Computed values

formula; case; functional; remark; E(TS) − E(adsorbed reactants) [eV]; E_TS relative to the separated reactants [eV]; back-reaction barrier from the surface-bound products [eV]
amorphous SiO2 with a surface OH density of 4.1 nm⁻²; reaction O-H* + InMe3 → O-InMe2* + CH4 (first ligand exchange), lateral cell size 1.45 nm²; r2SCAN+rVV10; "this method missed its lab check on barriers; one patch of a glass that a learned potential made"; 0.21; -0.63; 1.41